[r²SCAN+rVV10] Li-Mg-Zn compound Li9Mg3Zn2 (space group Immm): enthalpy of formation = 0.0 eV atom⁻¹
[r²SCAN+U, scaled to measurement] calcium scandium oxide (CaSc2O4) (space group Fd-3m): photoluminescence (PL) emission energy of divalent manganese from r2SCAN with a Hubbard U correction = 2.60 eV
[r²SCAN+rVV10] indium iridium oxide (InIrO4) (space group P2_1/c), (11-1) surface plane: specific surface energy = 1.3 J m⁻²
[r²SCAN+rVV10] Td-NbIrTe4 (001): specific surface energy = 0.2 J m⁻²
[DFT (r2SCAN)] Cu8Ti15SiO40 (space group P1): mass density = 4.71 g/cm3, energy relative to the most stable decomposition products = 76 meV per atom, atomization energy per atom = 6.03 eV atom⁻¹
[DFT (r2SCAN)] Pt-Ga compound Pt3Ga7 (space group Im-3m): lowest E_f (antisite pair) = 1.98 eV
[DFT (r2SCAN)] Ta2Rh5Ga (space group Pbam): bulk modulus K = 260 GPa
[DFT (r2SCAN)] barium strontium iridium oxide (Ba5SrIr4O18) (space group C2): maximum local magnetic moment = 0.94 μ_B, J_s = 0.00 T, energy of the lowest non-ferromagnetic order relative to the ferromagnetic state = -81 meV per magnetic atom
[DFT (r2SCAN)] cadmium beryllium zirconium oxide (Cd15Be8ZrO24) (space group P1), (-111) surface plane: specific surface energy = 0.8 J m⁻²
[r²SCAN+rVV10] CdGa2SnAs4 (space group I-42m): elongation of the equilibrium morphology = 1, flatness of the Wulff polyhedron = 1.02, fractional area of the dominant set of symmetry-equivalent faces on the Wulff polyhedron = 44 %, Wulff-averaged surface energy = 0.756 J m⁻², formation energy at a particle size of 5 nm = -0.136 eV atom⁻¹, degree of sphericity of the equilibrium crystal habit = 0.94
[DFT (r2SCAN)] magnesium gold titanium oxide (Mg4AuTi5O16) (space group P1): magnetization M = 0.0 μ_B/atom
[DFT (r2SCAN)] Mo-Ni-Rh compound MoNi2Rh (space group Pmm2): average volume per atom = 12 Å^3/atom
[r²SCANh] LaLu15O16Se8 (space group Cm): enthalpy of formation = -3.4 eV atom⁻¹
[DFT (r2SCAN)] rocksalt TiC, isolated As impurity: solution energy of As on the C site = 1.43 eV, enthalpy of solution of As substituting for C at the solubility limit = 2.55 eV, misfit volume of substitutional arsenic on the carbon sublattice = 13.1 Å³
[DFT (r2SCAN)] stannite-type Cu2FeGeSe4, element: Fe: span of ⁵⁷Fe chemical isomer shifts among the iron sites = 0.00 mm/s, QS of ⁵⁷Fe = 1.87 mm/s
[DFT-PBEsol] molybdenum iridium boride (Mo2IrB2) (space group Pnnm), (010) surface plane: work function Φ = 5.3 eV
[DFT (r2SCAN)] ordered inverse spinel Zn2SnO4 (space group P4_122): activation energy for hole hopping = 0.04 eV
[DFT (r2SCAN)] Zr6C3O2 (space group C2/m): bulk modulus K = 192 GPa
[DFT (r2SCAN)] Ag2HgGeSe4 (space group I-4): calculated energy gap = 0.2 eV
[DFT (r2SCAN)] Ba-In-Sn compound Ba3In2Sn2 (space group Immm), (001) surface plane: specific surface energy = 0.3 J m⁻²
[DFT (r2SCAN)] Sr2Ge2Se5 (space group P2_1/c): magnetization M = 0.0 μ_B/atom
[r²SCAN+rVV10] Sc-In compound ScIn (space group P4/mmm): magnetization M = 0.0 μ_B/atom
[r²SCAN+rVV10] Cu2CdSiSe2S2 (space group C2): electron density-of-states effective mass = 0.17 mₑ, hole DOS mass = 1.58 mₑ, closest approach in energy of the next band to the lowest conduction band in the vicinity of the CBM = 0.83 eV, minimum directional electron effective mass = 0.17 mₑ, maximum directional electron effective mass = 0.19 mₑ, absolute CBM offset between spin channels = 0.00 eV
[r²SCAN+rVV10] Hf-Bi compound Hf2Bi (space group I4/mmm): mass density = 13.63 g/cm3, energy relative to the most stable decomposition products = 76 meV per atom, atomization energy per atom = 5.50 eV atom⁻¹, electronic density of states at the Fermi level N(E_F) = 0.80 per eV per atom
[DFT (r2SCAN)] Sr-Ac-In compound SrAcIn (space group P6_3/mmc): mass density = 6.35 g/cm3, energy relative to the most stable decomposition products = -27 meV per atom, atomization energy per atom = 3.04 eV atom⁻¹, electronic density of states at the Fermi level N(E_F) = 0.12 per eV per atom
[DFT (r2SCAN)] rhodium hafnium tungsten oxide (Rh16HfW7O48) (space group Fmmm) (remark: the magnetic order is undecided): maximum local magnetic moment = 0.12 μ_B, J_s = 0.03 T
[r²SCAN+rVV10] Tm4GeSe3 (space group I4/mmm): enthalpy of formation = -1.9 eV atom⁻¹
[DFT (r2SCAN)] WO(SO4)2 (space group P21/c): shear modulus = 7 GPa, elastic modulus = 16 GPa
[a learned potential] kesterite Ag2ZnGeS4 (space group I-4), pair: Ag Zn: minimum ΔE_swap for one atom pair (MLIP energies and geometries, no DFT relaxation) = 0.56 eV, ΔE of the lowest-energy other atomic arrangement vs. the reference crystal by machine-learning force field (minimal cells, or any cell if clearly more stable than the reference, MLFF-relaxed and not DFT-relaxed) = 28 meV per atom
[evGW0] Mg2GeO4 (space group Fd-3m): calculated energy gap = 6.9 eV; vs measured: Mg2GeO4 (spinel, Fd-3m): optical gap 5.1 eV (film, spectroscopic ellipsometry)
[DFT (r2SCAN)] Ca-Ag-In compound CaAg3In2 (space group C2/m): mass density = 7.47 g/cm3, energy relative to the most stable decomposition products = 35 meV per atom, atomization energy per atom = 2.84 eV atom⁻¹, electronic density of states at the Fermi level N(E_F) = 0.35 per eV per atom
[DFT (r2SCAN)] hafnium telluride (Hf3Te4) (space group P6_3/m), (11-20) surface plane: specific surface energy = 0.6 J m⁻²